First-principles data

Q: What does HSE give for Mg6SnO8 (Fm-3m) (+1.5% biaxial strain in the (001) plane)?
A: The mean electron mass is 0.35 m_e.

Q: What does GGA-PBEsol give for ordered Cd0.6Hg0.4S (Imm2) (+1.5% biaxial strain in the (001) plane) (remark: doubtful: the gap is so narrow that the bands may be inverted)?
A: The mean electron mass is 0.04 m_e.

Q: What does GGA-PBEsol give for BaHfSb2O8 (C2/m) (+1.5% biaxial strain in the (001) plane, other dimensions held)?
A: The mean electron mass is 0.45 m_e.

Q: What does DFT-LDA give for C2H6Cl5SeTa (Cmc21) (+2.25% shear strain between [001] and [100]) (remark: doubtful: the cell may not be fully relaxed)?
A: The mean electron mass is 4.55 m_e.

Q: What does DFT-LDA give for AgCd2AlTe4 (I-42m)?
A: The mean electron mass is 0.07 m_e.

Task: estimate the r²SCAN result for Ga2B2P3Sb (R3m) (+4.5% biaxial strain in the (0001) plane, other dimensions held).
Answer: mean electron mass 0.17 m_e

Q: What does HSE06+D3 give for C4H4N8O2 (P21/c) (+1.2% uniaxial strain along [001])?
A: The mean electron mass is 5.59 m_e.

Task: estimate the GGA-PBEsol result for lanthanum yttrium oxide (P-6m2) (+0.8% biaxial strain in the (0001) plane).
Answer: mean electron mass 0.52 m_e

Task: estimate the r2SCAN+rVV10 result for alpha-magnesium sesquicarbide (at 3 GPa).
Answer: mean electron mass 0.46 m_e

Q: What does mBJ give for Ac2OH4 (R-3m) (remark: doubtful)?
A: The mean electron mass is 1.79 m_e.

Task: estimate the rVV10 result for fluorosilane (P21/c) (+1.5% shear strain between [001] and [010]).
Answer: mean electron mass 0.80 m_e

Task: estimate the AM05 result for K5AgO2Po (P4/mmm).
Answer: mean electron mass 0.43 m_e